| crystal | space group | system | method | EA [eV] |
|---|---|---|---|---|
| tetragonal Ti<sub>2</sub>Ni<sub>2</sub>GaSb (titanium nickel gallium antimonide) | I-42d | (112)-oriented surface, terminated by Ti over Ti and 2 Ni, from the bulk band edges | r2SCAN meta-GGA | 3.17 |